Calculated properties

Calculations on CuHfSi [P6_3/mmc] with OFR2 yield a formation energy of -0.56 eV atom⁻¹. With rev-vdW-DF2, we obtain for In3GaN2Sb2 [Pm] a formation energy of 0.03 eV atom⁻¹. With RPA@r2SCAN, we obtain for Zn2Co3Si [P-3m1] a formation energy of -0.16 eV atom⁻¹. With SevenNet-0 (machine-learned potential), we obtain for Bi2Sc4SeS [I-4m2] a formation energy of -1.20 eV atom⁻¹.